Calculated properties

| compound | space group | case | method | remark | highest phonon wavenumber at q = 0 (without LO–TO splitting) [1/cm] |
|---|---|---|---|---|---|
| CaNi4O8 | R-3m | -1.5% uniaxial strain along [0001] | PET-OMat-S (machine-learned potential) | without LO-TO splitting | 621 |